{"formula": "Mg4ZrNb3N8", "sg": "R-3m", "case": "neutral Zr-on-Mg antisite (site 1 of 2), 32-atom cell", "xc": "SCAN", "density of states within about 0.4 eV of the Fermi energy [states/eV per atom]": 0.316}